According to HSE06 hybrid DFT, BiFeO4 (Cmmm) has a theoretical E_g of 1.19 eV.

At the HSE06 hybrid DFT level, RbBi5Te8 (C2/m) shows a theoretical E_g (direct) of 1.40 eV.

According to r2SCAN+rVV10, monoclinic CdSb2O4 (C2/m) has a ΔH_f of -1.42 eV atom⁻¹.

According to HSE06 hybrid DFT, BiF3 (Fm-3m) has a theoretical E_g (direct) of 5.95 eV.

At the a learned potential, quasi-harmonic to first order, on a structure that the potential relaxed and DFT didn't level, triclinic ScNb4GaSi3 (P-1) shows an average linear thermal expansion coefficient at 300 K (machine-learning potential) of 6.9 10⁻⁶/K, an average linear CTE (300–1000 K, MLIP) of 7.5 10⁻⁶/K, a Grüneisen parameter γ at 300 K (MLIP) of 1.56 and a (∂P/∂T)_V at 300 K from a machine-learned interatomic potential of 3.47 MPa/K.

According to r2SCAN+rVV10, AgBi2S3Cl (P21/m) has a ΔH_f of -0.56 eV atom⁻¹.

At the r2SCAN+rVV10 level, tetragonal RaBaBi (I4/mmm) (wavelength: 633, thickness: 10) shows a minimum plasma energy over polarizations of 0.77 eV, a second-largest principal plasma energy ħω_p as a fraction of the largest of 1, a reflectivity at 633 nm of 38 %, a plasmonic figure of merit −ε′/ε″ at 633 nm of 0.00, a lightness L* of 70 and a colour coordinate a* of -2.

According to HSE06 hybrid DFT, tetragonal Pb2OF2 (P4_2/mcm) has a theoretical E_g of 3.76 eV.

According to HSE06 hybrid DFT, monoclinic Si3OCl4 (P2_1/m) has a theoretical E_g of 2.12 eV.

At the r2SCAN+rVV10 level, HfZr2N4 (R-3m) shows a lowest Γ-point optical vibrational wavenumber of 69 cm⁻¹, a max. Gamma-point phonon frequency (incl. LO/TO splitting) of 789 cm⁻¹ and an average polar-mode frequency ⟨ω⟩ of 127 cm⁻¹.

At the r2SCAN meta-GGA level, Ca2ThS3 (C2/m) shows a ρ of 4.88 g/cm³, an energy of cohesion of 5.41 eV atom⁻¹ and a DOS at the Fermi level of 0.254 per eV per atom.

According to anisotropic Eliashberg theory in r2SCAN, hexagonal CuIn (P6/mmm) has a Tc within anisotropic Migdal-Eliashberg theory at the r2SCAN level of 0.0 K.

According to r2SCAN meta-GGA, Li2TiGeB2O8 (I-4) has a ΔH_f of -2.53 eV atom⁻¹.

At the r2SCAN meta-GGA level, cubic FeRh2Zn (Fm-3m) shows a ρ of 10.24 g/cm³, an energy of cohesion of 4.65 eV atom⁻¹ and a DOS at the Fermi level of 0.375 per eV per atom.

According to r2SCAN meta-GGA, cubic RbTeO3 (Fm-3m) has a ΔH_f of -1.27 eV atom⁻¹.

According to r2SCAN meta-GGA, cubic ZrCu4Ag (F-43m) has a ΔH_f of -0.16 eV atom⁻¹.